DFT results

We ran harmonic transition-state theory on rev-vdW-DF2 on the reaction Rh(EtCp)(cod)* → Rh(cod)* + (EtCp)* on Rh(211) (cod: 1,5-cyclooctadiene) (remark: this method missed its lab check on barriers; the barrier may be far too high, as the path may not begin at the reactant's lowest pose) and found that its log10 of the forward rate constant in s⁻¹ at 200 °C is 8.8, its log10 of the forward rate constant in s⁻¹ at 300 °C is 9.6, its log10 of the forward rate constant in s⁻¹ at 400 °C is 10.1, its log10 of the reverse rate constant in s⁻¹ at 300 °C, per site at unit coverages is -5.8 and its log₁₀ of the surface reaction probability per collision from the gas phase at 300 °C is 0.0.